First-principles data

## SbVO4 in I41/a
HSE06 results
computed energy band gap: 2.33 eV